{"formula": "tetragonal FeCo₂AlC", "sg": "P4/mmm, No. 123", "xc": "HSE", "average DOS within approximately ±0.4 eV of the Fermi level [states/eV per atom]": 0.234, "electron spin polarization in an energy window around EF [%]": -22.36, "maximum site-projected spin moment [Bohr magnetons]": 2.526}
{"formula": "tetragonal VW₂MoSi₈", "sg": "P4/mmm, No. 123", "xc": "BEEF-vdW", "average DOS within approximately ±0.4 eV of the Fermi level [states/eV per atom]": 0.237}
{"formula": "Bi2Sn3P6", "sg": "R3m", "case": "on the lattice of Bi2Sn3As6", "xc": "r²SCAN", "average DOS within approximately ±0.4 eV of the Fermi level [states/eV per atom]": 0.223}
{"formula": "trigonal Sr₃TiAl₂O₉", "sg": "P3̄m1, No. 164", "case": "+1% biaxial strain in the (0001) plane", "xc": "rSCAN", "average DOS within approximately ±0.4 eV of the Fermi level [states/eV per atom]": 0.546}
{"formula": "rhombohedral Ni₃AgAu₂In₆", "sg": "R3̄, No. 148", "xc": "r²SCAN", "average DOS within approximately ±0.4 eV of the Fermi level [states/eV per atom]": 0.440}
{"formula": "orthorhombic MgIn₂", "sg": "Cmmm, No. 65", "xc": "HSE", "average DOS within approximately ±0.4 eV of the Fermi level [states/eV per atom]": 0.382}
{"formula": "tetragonal PtAu₃", "sg": "P4/mmm, No. 123", "xc": "r2SCAN+rVV10+SOC", "average DOS within approximately ±0.4 eV of the Fermi level [states/eV per atom]": 0.450}
{"formula": "monoclinic Nb₂Ag", "sg": "C2/m, No. 12", "xc": "WC", "average DOS within approximately ±0.4 eV of the Fermi level [states/eV per atom]": 0.697}
{"formula": "Sc8In2AlGa", "sg": "Imm2", "xc": "LAK", "average DOS within approximately ±0.4 eV of the Fermi level [states/eV per atom]": 1.024}
{"formula": "orthorhombic SrMg₄", "sg": "Fmmm, No. 69", "xc": "BEEF-vdW", "average DOS within approximately ±0.4 eV of the Fermi level [states/eV per atom]": 0.646}
{"formula": "orthorhombic BaCdAu₂Zn", "sg": "F222, No. 22", "xc": "GGA-PBEsol", "average DOS within approximately ±0.4 eV of the Fermi level [states/eV per atom]": 0.447, "max. Γ phonon freq. (computed cell) [cm-1]": 146.9}
{"formula": "tetragonal WCo₃Cu₂", "sg": "P4/mmm, No. 123", "xc": "r²SCAN", "remark": "doubtful: it relaxed to a cell whose proportions differ from the given one's by over 8%", "average DOS within approximately ±0.4 eV of the Fermi level [states/eV per atom]": 0.657, "electron spin polarization in an energy window around EF [%]": -33.35, "max. Γ phonon freq. (computed cell) [cm-1]": 270.6, "maximum site-projected spin moment [Bohr magnetons]": 2.014}